{"compound": "rutile SnO2", "space_group": "P42/mnm", "system": "fluorine replacing oxygen paired with nitrogen replacing oxygen, charge +1, spin 1/2, about C2v symmetry, nucleus: F with 3 Sn at 2.16 to 2.24 Å, part of the defect, 2.66 Å from the atom with the most spin", "method": "HSE06", "remark": "in a test radical the isotropic part was over 25% off the all-electron value", "a_iso(¹⁹F) [MHz]": -32.7, "¹⁹F axial hyperfine parameter (A∥ − a_iso)/2 [MHz]": 2.97}
{"compound": "α-Al2O3", "space_group": "R-3c", "system": "F on O's site next to Hf on Al's site, charge -1, spin 1/2, about C1 symmetry, nucleus: F with 1 Al at 1.76 Å and 1 Hf at 2.11 Å, part of the defect, 2.11 Å from the atom with the most spin", "method": "DD-PBE0 on HSE06 geometries", "a_iso(¹⁹F) [MHz]": 81.2, "¹⁹F axial hyperfine parameter (A∥ − a_iso)/2 [MHz]": 63.9, "Voronoi spin population of the atom [electrons]": 0.066}
{"compound": "β-Ga2O3", "space_group": "C2/m", "system": "fluorine replacing oxygen paired with lithium replacing gallium, charge 0, spin 1/2, on the Ga site with 4 O at a mean 1.84 Å and the O site with 3 Ga at a mean 1.91 Å, about C1 symmetry, nucleus: F with 1 Li at 1.93 Å and 2 Ga at 2.02 to 2.03 Å, part of the defect, 3.01 Å from the atom with the most spin", "method": "DD-PBE0 on HSE06 geometries", "a_iso(¹⁹F) [MHz]": -0.82, "¹⁹F axial hyperfine parameter (A∥ − a_iso)/2 [MHz]": 4.69, "Voronoi spin population of the atom [electrons]": 0.001}
{"compound": "4H-SiC", "space_group": "P63mc", "system": "fluorine replacing carbon paired with phosphorus replacing carbon, 4H polytype, charge +1, spin 1/2, on the quasi-cubic site of C and the quasi-cubic site of C, about C1 symmetry, nucleus: F with 1 Si at 1.63 Å, part of the defect, 2.23 Å from the atom with the most spin", "method": "PBEsol on HSE06 geometries", "remark": "in a test radical the isotropic part was over 25% off the all-electron value", "a_iso(¹⁹F) [MHz]": 432, "¹⁹F axial hyperfine parameter (A∥ − a_iso)/2 [MHz]": 42.2}
{"compound": "ordered Hf0.5Zr0.5O2", "space_group": "Pc", "system": "fluorine replacing oxygen paired with nitrogen replacing oxygen, polar orthorhombic phase, Hf and Zr in alternate (001) planes, charge -1, spin 1/2, on the O site with 1 Hf and 2 Zr at a mean 2.11 Å and the O site with 2 Hf and 2 Zr at a mean 2.19 Å, about C1 symmetry, nucleus: F with 2 Zr at 2.17 to 2.33 Å and 1 Hf at 2.25 Å, part of the defect, 2.17 Å from the atom with the most spin", "method": "PBEsol on HSE06 geometries", "remark": "in a test radical the isotropic part was over 25% off the all-electron value", "a_iso(¹⁹F) [MHz]": -1.89, "¹⁹F axial hyperfine parameter (A∥ − a_iso)/2 [MHz]": 7.15}
{"compound": "hexagonal La2O3", "space_group": "P-3m1", "system": "fluorine replacing oxygen paired with zirconium replacing lanthanum, charge -1, spin 1/2, on the O site with 6 La at a mean 2.73 Å, about C1 symmetry, nucleus: F with 5 La at 2.61 to 2.93 Å and 2 O at 2.94 to 2.98 Å, part of the defect, 2.77 Å from the atom with the most spin", "method": "r²SCAN on HSE06 geometries", "remark": "the cell is far too small for this state; in a test radical the isotropic part was over 25% off the all-electron value", "a_iso(¹⁹F) [MHz]": 4.69, "¹⁹F axial hyperfine parameter (A∥ − a_iso)/2 [MHz]": 0.84}
{"compound": "GaN", "system": "cadmium replacing gallium paired with fluorine replacing nitrogen, charge 0, spin 1/2, about C1 symmetry, nucleus: F with 2 Ga at 1.96 Å and 1 Cd at 2.36 Å, part of the defect, 2.48 Å from the atom with the most spin", "method": "HSE06", "remark": "this charge is never the stable one; in a test radical the isotropic part was over 25% off the all-electron value", "a_iso(¹⁹F) [MHz]": 1560, "¹⁹F axial hyperfine parameter (A∥ − a_iso)/2 [MHz]": 87.6}
{"compound": "alpha-quartz GeO2", "system": "fluorine replacing oxygen paired with fluorine replacing oxygen, charge -1, spin 1/2, about C1 symmetry, nucleus: F with 1 Ge at 1.73 Å, part of the defect, 2.58 Å from the atom with the most spin", "method": "HSE06", "remark": "this charge is never the stable one; in a test radical the isotropic part was over 25% off the all-electron value", "a_iso(¹⁹F) [MHz]": 351, "¹⁹F axial hyperfine parameter (A∥ − a_iso)/2 [MHz]": 30.4}